First-principles data

| Crystal | Symmetry | Case | Functional | Remark | Hf 4f core-level shift relative to the perfect crystal [eV] | Initial-state component of the hafnium 4f XPS chemical shift, referenced to the defect-free host [eV] | Screening contribution to the Hf 4f binding-energy shift with respect to the pristine crystal [eV] |
|---|---|---|---|---|---|---|---|
| monoclinic HfO2 | P21/c | S on O's site next to Sn on Hf's site, charge -2, on the O site with 3 Hf at 2.04 to 2.14 Å, atom: Hf with 6 O at 2.08 to 2.29 Å and 1 S at 2.38 Å, 2.4 Å from the defect | r²SCAN ΔSCF | such values missed their lab check, which had only other elements; the frozen core may make Hf's shifts 10 to 20% too large | -0.80 | -0.51 | -0.29 |